Computed values

1. rutile (titanium dioxide), Al-on-Ti substitution (Al$_\text{Ti}$): r²SCAN with HSE06 band edges (remark: a further charge may be stable; this method missed its lab check) stable dopant charge state q (the only one) -1 e
2. HfO2 (P42/nmc), interstitial Li: r²SCAN with HSE06 band edges (remark: the carriers may be the host's own; a lower state may be missing; a further charge may be stable) stable dopant charge state q (the only one) 1 e